Calculated properties

crystal  space group  method  net moment [μB per atom]
MoRuCo4 intermetallic  F-43m  rMS-RPBEl  1.15